At the HSE06 level, the (010) surface of K3GeO3(NH2) (space group P-1) (ending in K over H, from the bulk band edges) shows an electron affinity of -0.3 eV.
According to DD-RSH-CAM, As vacancy in MgAs2 (space group I4122) has an E(+1/-1) - E_VBM of 1.21 eV and an E_CBM - E(+1/-1) of 0.38 eV.